Si8C7Ge (space group F-43m, No. 216), neutral C vacancy (site 2 of 2), 64-atom host supercell; DFT (PBEsol) (remark: doubtful); M_tot per cell 0.241 μB; maximum local spin moment 0.010 μB